Simulation summary

With PBEsol ΔSCF on r²SCAN+rVV10 geometries, we obtain for a Si atom (in SiH2; bonded to 2 H, and to 2 O of the surface) of reacted SiH2 (turned into H3OSi (with OH from the slab, on O)) on amorphous HfO2 with 6.7 OH per nm² (coverage 0.84 per nm²) (remark: its lab check passed, but had no case like this; one small patch, and a learned potential made the glass; other products may be lower; less sure, as electrons probably drifted into a level that the hole pulls down) a core-level Si 2p3/2 binding energy (from the vacuum level of the adsorbate-free surface, calibrated to one measured line) of 105.84 eV. With PBEsol ΔSCF on r²SCAN+rVV10 geometries, we obtain for a surface Si atom (bonded to 3 O and F, and to N of the adsorbate; 1.1 Å below the adsorbate-free surface's top heavy atom) beside intact adsorbed Hf(NEtMe)4 on fluorine-terminated (101) surface of α-cristobalite SiO$_2$ with 4.9 F atoms/nm² (surface coverage 0.61 nm⁻²) (remark: its lab check passed, but had no case like this) a core-level Si 2p3/2 binding energy (from the vacuum level of the adsorbate-free surface, calibrated to one measured line) of 109.01 eV and a core-level Si 2p3/2 binding-energy shift (relative to the substrate's own line) of -0.49 eV. Calculations on a surface Si atom (bonded to 2 Si and Ge, and to O of the adsorbate; 0.6 Å below the adsorbate-free surface's top heavy atom) beside intact adsorbed acetylacetone (enol) on bare Si0.5Ge0.5(100), with buckled dimers (p(2×2)) (coverage 0.82 per nm²) with r²SCAN ΔSCF on r²SCAN+rVV10 geometries (remark: one random arrangement of the alloy) yield a core-level Si 2p3/2 binding energy (from the vacuum level of the adsorbate-free surface, calibrated to one measured line) of 104.84 eV, a core-level Si 2p3/2 binding-energy shift (relative to the substrate's own line) of 0.64 eV, an initial-state part of the Si 2p3/2 shift (relative to the substrate's own line) of 0.31 eV and a final-state (screening) part of the Si 2p3/2 shift (relative to the substrate's own line) of 0.33 eV. With HSE06 ΔSCF on r²SCAN+rVV10 geometries, we obtain for a surface Si atom (bonded to 3 N, and to Cl of the adsorbate; 0.3 Å above the adsorbate-free surface's top heavy atom) beside intact adsorbed SiMe3Cl on clean (10-10) surface of β-Si$_3$N$_4$ (surface coverage 0.76 nm⁻²) (remark: its lab check passed, but had no case like this; at best metastable, as a reacted form is lower) a core-level Si 2p3/2 binding energy (from the vacuum level of the adsorbate-free surface, calibrated to one measured line) of 108.33 eV and a core-level Si 2p3/2 binding-energy shift (relative to the substrate's own line) of 0.90 eV.